α-cristobalite SiO2(101) surface with 4.9 OCH3/nm², band of the O-C stretch of CH3 bonded to O (mixed with the Si-O stretch of O bonded to C and Si; 8 modes per cell), computational cell 1.6 nm² in area by r2SCAN+rVV10 (remark: not checked against measurements) -> infrared intensity (per cell, field normal to the surface) 560 km/mol
otherwise H-covered Si(110), band of the antisymmetric deformation of CH3 bonded to Si (2 modes per cell) at the reacting site after the step SiH3CH3(g) → SiH2CH3* + H* (at two bonded surface atoms (bare Si and bare Si)), 1.3 nm² cell by rev-vdW-DF2 (remark: not checked against measurements; the product may have lower forms) -> infrared intensity (per cell, field normal to the surface) 0.9 km/mol
amorphous InGaZnO4 surface carrying 6.9 × 10¹⁴ OH/cm², band of the skeletal bend at Al bonded to four O (the lower in wavenumber of 2 such; 4 modes per cell) at the reacting site after the step O-AlMe(OiPr)* + H2O → O-Al(OH)(OiPr)* + CH4 (earlier: AlMe2(OiPr) monomer binds at O-H and loses Me as CH4), computational cell 1.2 nm² in area by rev-vdW-DF2 (remark: not checked against measurements; one small patch, and a learned potential made the glass; the product may have lower forms) -> infrared intensity (per cell, field normal to the surface) 23 km/mol
NH2/NH-terminated β-Si3N4(0001) (6.0 NH2 nm⁻², 6.0 NH nm⁻²), band of the scissor of NH2 bonded to Si (one mode per cell) at the reacting site before the step N-HfCl2(NH2)* + NH3 → N-HfCl(NH2)2* + HCl (earlier: HfCl4 binds at N-H and loses Cl as HCl, then NH3 replaces the grafted group's Cl with NH2, releasing HCl), computational cell 1.5 nm² in area by r2SCAN+rVV10 (remark: not checked against measurements) -> infrared intensity (per cell, field normal to the surface) 24 km/mol
bare m-HfO2(-111), band of the skeletal bend at N bonded to two C and Hf (mixed with the skeletal bend at Hf bonded to N and six O; the lower in wavenumber of 2 such; one mode per cell) at the reacting site after the step SiMe2(NMe2)2 → SiMe2(NMe2)* + NMe2*, computational cell 1.3 nm² in area by PBEsol (remark: not checked against measurements; the product may have lower forms; less sure, as it couples to atoms that were held; rough, from few k-points) -> infrared intensity (per cell, summed over both in-plane directions) 61 km/mol
hydroxylated α-Al2O3(0001) surface with 15.3 bridging OH groups per nm², band of the C-C stretch of CH bonded to two C and Hf (mixed with the bend of CH bonded to two C and Hf; C-C stretch of CH3 bonded to C; the highest in wavenumber of 4 such; one mode per cell) at the reacting site after the step O-H* + Hf(MeCp)2Me(OMe) → O-Hf(MeCp)2(OMe)* + CH4, computational cell 1.4 nm² in area by rev-vdW-DF2 (remark: not checked against measurements; the product may have lower forms) -> infrared intensity (per cell, field normal to the surface) 0.1 km/mol
clean Ru(0001), band of the C-C stretch of CH bonded to two C and two Ru (mixed with the bend of CH bonded to two C and Ru; the higher in wavenumber of 2 such; one mode per cell) at the reacting site after the step RuCp2 → C10H9Ru* + H* (RuCp2 dissociates at a C-H bond of a ring), computational cell 1.0 nm² in area by PBEsol (remark: not checked against measurements; the product may have lower forms) -> infrared intensity (per cell, field normal to the surface) 0.0 km/mol
clean Rh(111), band of the rock of CH3 bonded to two Rh (2 modes per cell) at the reacting site after the step OMe* → O* + CH3* (earlier: OMe is adsorbed alone), computational cell 1.0 nm² in area by PBEsol (remark: not checked against measurements; the product may have lower forms) -> infrared intensity (per cell, field normal to the surface) 0.1 km/mol